Simulation summary

Task: estimate the DD-PBE0 on HSE06 geometries result for B on Si's site in alpha-quartz SiO2 (P3221) (charge 0, spin 1/2, about C1 symmetry, nucleus: B with 3 O at 1.37 Å, part of the defect, 2.39 Å from the atom with the most spin).
Answer: isotropic ¹¹B hyperfine coupling a 0.00 MHz, axial ¹¹B hyperfine coupling b (A∥ = a + 2b) 1.46 MHz, quadrupole coupling eQVzz/h of ¹¹B 3.52 MHz and net spin on the atom (in its Voronoi cell) -0.002 electrons

Task: estimate the hybrid DFT (HSE06) result for O at the N position (O_N) in cubic boron nitride (charge 0, spin 1/2, about Td symmetry, nucleus: B with 3 N at 1.53 Å and 1 O at 1.65 Å, with the most spin, mean of 4 alike) (remark: this charge is never the stable one; may not be the lowest state of this charge; not fully relaxed; the cell is far too small for this state; in a test radical the isotropic part was over 25% off the all-electron value).
Answer: isotropic ¹¹B hyperfine coupling a 3.59 MHz and axial ¹¹B hyperfine coupling b (A∥ = a + 2b) 2.75 MHz

Q: What does r2SCAN on HSE06 geometries give for B at the Si position (B_Si) in 4H-carborundum (#186) (4H polytype, charge 0, spin 1/2, on the hexagonal site of Si, about Cs symmetry, nucleus: B with 3 C at 1.65 to 1.66 Å, part of the defect, 2.41 Å from the atom with the most spin) (remark: in a test radical the isotropic part was over 25% off the all-electron value)?
A: The isotropic ¹¹B hyperfine coupling a is -6.43 MHz and the axial ¹¹B hyperfine coupling b (A∥ = a + 2b) is 1.61 MHz.

Q: What does DD-PBE0 on HSE06 geometries give for a B-vacancy complex (V_Si–B_Si) in diamond cubic elemental silicon (charge -1, spin 1, about C3v symmetry, nucleus: B with 3 Si at 2.04 Å, part of the defect, 4.16 Å from the atom with the most spin)?
A: The isotropic ¹¹B hyperfine coupling a is -0.69 MHz, the axial ¹¹B hyperfine coupling b (A∥ = a + 2b) is -0.32 MHz, the quadrupole coupling eQVzz/h of ¹¹B is 3.99 MHz and the net spin on the atom (in its Voronoi cell) is -0.002 electrons.